Calculated properties

When adsorbed SiH<sub>2</sub>I on the Si-terminated (111) surface of NiSi<sub>2</sub> at a preadsorbed Si coverage of 15.6 atoms nm⁻² (supercell area of 1.15 nm²) is calculated with rev-vdW-DF2 (remark: the surface itself rearranges; the layer rearranges into a lower form than its reference), the d<sub>min</sub>(Si_ads-Si_surf) is 2.35 Å, the length of the Si–H bond in the adsorbed state is 1.49 Å and the length of the Si–I bond in the adsorbed state is 2.49 Å.
We ran rev-vdW-DF2 on SiH<sub>3</sub>SiH<sub>2</sub>SiH<sub>2</sub> adsorbed at 1.8 C<sub>6</sub>H<sub>6</sub> nm⁻² precoverage on the Si-terminated tetragonal MoSi<sub>2</sub>(112) surface (supercell area of 1.65 nm²) (remark: an adsorbed state may be short-lived) and found that its d<sub>min</sub>(Si_ads-Si_surf) is 2.37 Å, its length of the longest Si-H bond within the adsorbed species is 1.51 Å and its longest intra-adsorbate Si-Si bond length is 2.36 Å.
We ran rev-vdW-DF2 on adsorbed SiH<sub>2</sub>CH<sub>3</sub> on the Si-terminated (10-12) surface of TaSi<sub>2</sub> at a preadsorbed Si coverage of 11.8 atoms nm⁻² (supercell area of 1.53 nm²) and found that its d<sub>min</sub>(Si_ads-Si_surf) is 2.35 Å, its length of the C–H bond in the adsorbed state is 1.10 Å, its length of the C–Si bond in the adsorbed state is 1.88 Å and its length of the Si–H bond in the adsorbed state is 1.50 Å.